Computed values

With r²SCAN, we obtain for (111) cleavage through a layer of substitutional Mn on Al sites in aluminum (No. 225) (Mn coverage 3.63 atoms nm⁻² or 1 per 4 primitive 1×1 cells, no net cell charge, cleavage through a 2.30 Å interlayer gap) (remark: this method missed its lab check) a change in relaxed cleavage energy per manganese atom (energy of segregation from the crystal to the cleaved surface, negative means embrittlement) of 0.14 eV and a relative change in relaxed W_sep vs. the pure crystal of 4.3 %.